| Compound | Space group | Case | Functional | Remark | Result |
|---|---|---|---|---|---|
| AgMg₂Li | #225 | - | PBEsol | - | density of states within about 0.2 eV of the Fermi level 0.332 states/eV per atom; mean Fermi velocity 10.55 10⁵ m/s |
| RuIrO4 | Cmmm | -1.5% biaxial strain in the (100) plane | PBEsol | - | density of states within about 0.2 eV of the Fermi level 0.463 states/eV per atom; energy relative to the unstrained cell 11.22 meV/atom; mean in-plane stress, positive in tension -11.46 GPa |
| half-Heusler PtTiGe | #216 | - | GW (G₀W₀@PBE) | - | computed band gap 1.23 eV |
| molybdenum diboride | #194 | - | MACE-MPA-0 (machine-learned potential) | without LO-TO splitting | top optical phonon 559 cm⁻¹ |
| MnCdTe₂ | #47 | +1.2% shear strain between [010] and [100] | revTPSS | - | largest spin moment on one atom 4.151 μB |
| Sc3Si2Cl | P-3m1 | - | PET-OMAD-S (machine-learned potential) | - | elastic constant C44 44.89 GPa |
| gallium nitride | - | +1% biaxial strain in the (0001) plane | PBEsol | - | strain normal to the (0001) plane -0.480 % |
| Al₂PAs | #160 | - | PBEsol | - | bulk modulus 76 GPa |